Q: What does r2SCAN + one-dimensional multiphonon theory with HSE06 coupling give for the Si vacancy complexed with a C antisite on the Si site in 4H-silicon carbide (P63mc, #186) (both defect sites at hexagonal (h) Si positions, net magnetization 1 μB in charge state +1 and 0 μB in charge state 0) (remark: the same atoms are lower as another defect; may be a broken-symmetry spin state; the spin is unsure; such values missed their lab check badly, and real capture can be far faster)?
A: The direct multiphonon-emission cross section for valence-band hole capture at 300 K, q = 0 is 1.3e-15 cm².

Task: estimate the HSE06 + one-dimensional multiphonon theory result for Zr on Si's site next to interstitial Li in α-quartz SiO2 (P3221) (net spin 0 μB at charge +1 and 1 μB at charge 0) (remark: from an extrapolated curve; near or past the s-wave limit, so it only shows fast capture; depends on where the coupling is taken; such values missed their lab check badly, and real capture can be far faster).
Answer: electron-capture cross section of the +1 charge state at 300 K, direct multiphonon process 4.9e-13 cm², electron-capture cross section of the +1 charge state at 150 K, direct multiphonon process 8.2e-13 cm², electron-capture cross section of the +1 charge state at 450 K, direct multiphonon process 3.8e-13 cm², direct multiphonon electron capture coefficient at 300 K for the defect in charge state +1 8.2e-06 cm³/s and E_a of the electron capture cross section around 300 K, defect initially in charge state +1 -0.02 eV

Q: What does r2SCAN + one-dimensional multiphonon theory with HSE06 coupling give for vanadium (V, which isn't a vacancy) on Ga's site in β-Ga2O3 (C2/m) (on the Ga site with 4 O neighbours at a mean 1.84 Å, net spin 0 μB at charge +2 and 1 μB at charge +1, in a metastable form at charge +1) (remark: the host also self-traps holes; the repulsion is overstated; such values missed their lab check badly, and real capture can be far faster)?
A: The direct multiphonon-emission cross section for valence-band hole capture at 300 K, q = +1 is 4.3e-21 cm².

Q: What does r2SCAN + one-dimensional multiphonon theory with HSE06 coupling give for a Bi-on-Y substitution in bixbyite yttrium oxide (6-fold O-coordinated Y site, mean distance 2.28 Å, total magnetic moment 1 μB for q = -1 and 0 μB for q = -2, metastable configuration for q = -2) (remark: one charge is never the lowest (negative U); such values missed their lab check badly, and real capture can be far faster)?
A: The electron-capture cross section of the -1 charge state at 300 K, direct multiphonon process is 6.9e-18 cm².

Q: What does HISS + one-dimensional multiphonon theory with HSE06 coupling give for the Zn vacancy complexed with an Al-on-Zn substitution in IGZO (P2/m, #10) (ordered cations, spin moment of 1 μB in the +2 charge state and 0 μB in the +1 charge state) (remark: one charge is never the lowest (negative U); such values missed their lab check badly, and real capture can be far faster)?
A: The direct multiphonon-emission cross section for valence-band hole capture at 300 K, q = +1 is 2e-18 cm².

Task: estimate the r2SCAN + one-dimensional multiphonon theory with HSE06 coupling result for interstitial N in m-zirconia (total magnetization (μB): 1 for q = +4, 0 for q = +3, metastable minimum for q = +3) (remark: one charge is never the lowest (negative U); from an extrapolated curve; other routes probably dominate; such values missed their lab check badly, and real capture can be far faster).
Answer: electron-capture cross section of the +4 charge state at 300 K, direct multiphonon process 2.5e-22 cm²

Task: estimate the DD-r2SCAN + one-dimensional multiphonon theory with HSE06 coupling result for a Pd-on-Mg substitution in rock-salt magnesium oxide (total spin moment of 2 μB in the 0 charge state and 1 μB in the -1 charge state) (remark: from an extrapolated curve; depends on where the coupling is taken; such values missed their lab check badly, and real capture can be far faster).
Answer: electron-capture cross section of the 0 charge state at 300 K, direct multiphonon process 4.2e-19 cm²

Q: What does r2SCAN + one-dimensional multiphonon theory with HSE06 coupling give for interstitial H complexed with a Mn-on-Ga substitution in hexagonal gallium nitride (total spin moment of 4 μB in the +1 charge state and 5 μB in the 0 charge state) (remark: other routes probably dominate; such values missed their lab check badly, and real capture can be far faster)?
A: The electron-capture cross section of the +1 charge state at 300 K, direct multiphonon process is 1.4e-16 cm².

Task: estimate the HSE06 + one-dimensional multiphonon theory result for a Zr-on-Hf substitution complexed with a La-on-Hf substitution in monoclinic hafnium oxide (P21/c, #14) (total spin moment of 2 μB in the +1 charge state and 1 μB in the 0 charge state) (remark: the host also self-traps holes; from an extrapolated curve; such values missed their lab check badly, and real capture can be far faster).
Answer: direct multiphonon-emission cross section for valence-band hole capture at 300 K, q = 0 4.1e-16 cm², direct multiphonon-emission cross section for valence-band hole capture at 150 K, q = 0 5.1e-17 cm², direct multiphonon-emission cross section for valence-band hole capture at 450 K, q = 0 1.2e-15 cm², hole capture coefficient C_p at 300 K by direct multiphonon capture, initial charge state 0 2.7e-09 cm³/s and thermal activation energy of σ_p near 300 K, hole capture by the defect in charge state 0 0.08 eV

Q: What does HSE06 + one-dimensional multiphonon theory give for an As-on-Ga substitution in cubic gallium phosphide (total spin moment of 1 μB in the +1 charge state and 0 μB in the 0 charge state) (remark: other routes probably dominate; such values missed their lab check badly, and real capture can be far faster)?
A: The electron-capture cross section of the +1 charge state at 300 K, direct multiphonon process is 2.7e-24 cm², the electron-capture cross section of the +1 charge state at 450 K, direct multiphonon process is 1.4e-22 cm², the direct multiphonon electron capture coefficient at 300 K for the defect in charge state +1 is 5.2e-17 cm³/s and the E_a of the electron capture cross section around 300 K, defect initially in charge state +1 is 0.23 eV.